Task: estimate the r2SCAN result for Se2Y3(11-20) (R-3c, no. 167) (slab thickness = 13.7 Å).
Answer: DOS near EF (about ±0.2 eV) 0.724 states/eV per atom

Q: What does HSE06 give for Al5Ta4(100) (I4/mmm, no. 139) (slab thickness = 8.8 Å)?
A: The work function is 3.86 eV.

Q: What does BEEF-vdW give for the Pt_Mg⁰ defect (site 1 of 2) in AlMg4Pt5 (P4/mmm, no. 123) (periodic cell with 40 atoms)?
A: The DOS near EF (about ±0.4 eV) is 0.296 states/eV per atom.

Task: estimate the PBEsol result for Zr6Ru2LiZn3 (I4mm).
Answer: longitudinal sound velocity vl (polycrystalline) 5.065 km/s, transverse acoustic velocity vT in polycrystalline form 2.599 km/s and θD^el 333.9 K

Task: estimate the vdW-DF2 result for Pb substituting for Si (3-fold site) in Sc2FeSi2 (C2/m) (1 in 12).
Answer: DOS near EF (about ±0.4 eV) 0.723 states/eV per atom

Q: What does PBEsol give for WRh5 (P-62m)?
A: The K0 is 311 GPa.

Task: estimate the PBEsol result for Mg substituting for Ti (10-fold site) in Ti3Co5 (Cmmm) (1 in 12).
Answer: lattice parameter a 6.364 angstrom, b 7.646 angstrom, c lattice constant 3.881 angstrom, mean dopant-site bond length (CN = 10) 2.575 angstrom and per-atom volume change ΔV/V0 0.417 %

Task: estimate the HSE06 result for the Cr_Sn defect in a sheet of S4SnW (1 out of 6).
Answer: spin polarization P close to the Fermi level 15.25 %, total spin magnetic moment of the cell 0.468 μB and largest local spin magnetic moment μ_spin 2.779 μB

Task: estimate the LDA result for the S_Se defect in P2Se (P21/m, no. 11) (1 out of 8) (remark: doubtful: it includes the strain energy of another functional's geometry).
Answer: substitution energy -0.37 eV

Task: estimate the PBEsol result for Cu8Pt (I4/mmm, no. 139) (remark: without LO-TO splitting).
Answer: highest phonon wavenumber at q = 0 (without LO–TO splitting) 243 cm-1

Task: estimate the PBEsol result for Ga substituting for Al in AlN (P42/mnm) (1 in 32).
Answer: substitution energy 1.85 eV

Task: estimate the HSE06 result for BiHfZr(100) (Pnma, no. 62) (slab thickness = 11.2 Å) (remark: doubtful: it includes the strain energy of another functional's geometry).
Answer: surface energy σ 1.76 J/m^2

Task: estimate the PBEsol result for the In_Bi⁰ defect in BiIn2SbTe4 (P2/m, no. 10) (relative to the pure elements, supercell of 32 atoms) (remark: doubtful).
Answer: ΔEf -0.26 eV

Q: What does optB88-vdW give for a free-standing 2D crystal of PtSe4Ti (C2/m, no. 12) (3 monolayers)?
A: The E_vac − E_CBM is 4.99 eV.

Task: estimate the PBE0-1/3 result for the Na_Ba defect (site 2 of 2) in Ba2O3Zn (C2/c, no. 15) (1 out of 8).
Answer: total spin magnetic moment of the cell 1 μB and largest local spin magnetic moment μ_spin 0.186 μB

Task: estimate the rev-vdW-DF2 result for a free-standing 2D crystal of ordered PtS1.5Se0.5 (P21/m, no. 11) (2 monolayers).
Answer: ionization energy 5.61 eV

Q: What does HSE06 give for AgGa2PtSr(100) (P4/nmm, no. 129) (slab thickness = 6.6 Å) (remark: doubtful)?
A: The DOS near EF (about ±0.2 eV) is 0.374 states/eV per atom.

Q: What does SOGGA11 give for the V_Mg⁰ defect (site 3 of 3) in Cu2LaMg6 (P4/mmm, no. 123) (periodic cell with 72 atoms)?
A: The DOS near EF (about ±0.4 eV) is 0.585 states/eV per atom.

Task: estimate the HSE12s result for the Fe_Co defect (site 3 of 3) in Co3Cu2Ni5 (P3m1, no. 156) (x_Fe = 16.7%) (remark: doubtful: the cell isn't fully relaxed).
Answer: DOS near EF (about ±0.4 eV) 0.336 states/eV per atom, spin polarization P close to the Fermi level -30.44 %, total spin magnetic moment of the cell 23.14 μB and largest local spin magnetic moment μ_spin 3.419 μB

Task: estimate the HSE06 result for 3R-AgO2Sc(11-20) (slab thickness = 4.8 Å).
Answer: ionization energy 5.44 eV

Q: What does rVV10 give for the P_Se defect (site 1 of 4) in S2Se2SnV (Pm, no. 6) (x_P = 12.5%)?
A: The DOS near EF (about ±0.4 eV) is 0.488 states/eV per atom, the spin polarization P close to the Fermi level is 26.22 %, the total spin magnetic moment of the cell is 1.732 μB and the largest local spin magnetic moment μ_spin is 0.776 μB.

Q: What does r2SCAN give for W4Mo3 (C2/m)?
A: The lattice parameter a is 18.15 angstrom, the b is 4.476 angstrom, the c lattice constant is 2.736 angstrom, the density ρ is 15.37 g/cm³, the average nearest-neighbor distance is 2.736 angstrom and the cell angle beta (conventional cell) is 95.72 degrees.

Task: estimate the SCAN+rVV10 result for ordered CoSeBr0.75Cl0.25 (P1, no. 1) (remark: doubtful: it includes the strain energy of another functional's geometry).
Answer: excess enthalpy over a mechanical mixture of C2/m CoSeBr and C2/m CoSeCl 1.759 meV atom⁻¹

Task: estimate the r²SCAN+D3(BJ) result for Mg3Zn2 (Immm).
Answer: volume 18.6 Å3/atom